First-principles data

crystal & space group & case & method & remark & result \\
\hline
Hf5C2N3 & R-3m & - & DFT-PBE & - & density of states within about 0.2 eV of the Fermi level 0.231 states/eV per atom \\
InBi & P4/nmm & - & DFT (LDA) & doubtful & density of states within about 0.2 eV of the Fermi level 0.301 states/eV per atom \\
orthorhombic NiB (nickel monoboride) & Cmcm, no. 63 & - & DFT-PBEsol & - & density of states within about 0.2 eV of the Fermi level 0.282 states/eV per atom; mean Fermi velocity 4.810 10⁵ m/s \\
hexagonal CrSn₂ & P6₂22, no. 180 & (0001) surface, 9.9 Å film & DFT-PBEsol & - & density of states within about 0.2 eV of the Fermi level 0.803 states/eV per atom; spin polarisation near the Fermi level 6.75 %; largest spin moment on one atom 3.130 μB \\
orthorhombic FeNiB & Fmmm, no. 69 & (1 1 0) surface, 5.3 Å film & DFT-PBEsol & - & density of states within about 0.2 eV of the Fermi level 0.766 states/eV per atom; spin polarisation near the Fermi level -36.46 %; largest spin moment on one atom 2.770 μB \\
theta-tantalum nitride & - & (112̄0) surface, 5.8 Å film & DFT-PBEsol & - & density of states within about 0.2 eV of the Fermi level 0.562 states/eV per atom \\
trigonal PtSb₂ (platinum diantimonide) & P3̄m1, no. 164 & (101̄0) surface, 10.4 Å film & DFT-PBE & - & density of states within about 0.2 eV of the Fermi level 0.453 states/eV per atom \\
V2AlC MAX phase & P63/mmc & (10-10) surface, 12.6 Å film & DFT-PBE & - & density of states within about 0.2 eV of the Fermi level 0.762 states/eV per atom \\